DFT results

We ran DFT-PBEsol on Nb2Sn (Cmmm, no. 65) and found that its elastic Debye temperature θ_D is 332.6 K. When YSi2NbO8 (I-4m2, no. 119) is calculated with DFT-PBEsol, the elastic Debye temperature θ_D is 678.2 K. When NbMo5PtAl (Pmm2, no. 25) is calculated with DFT-PBEsol, the elastic Debye temperature θ_D is 444.1 K. We ran DFT-r2SCAN on Mn2Fe (C2/c, no. 15) and found that its elastic Debye temperature θ_D is 646.6 K.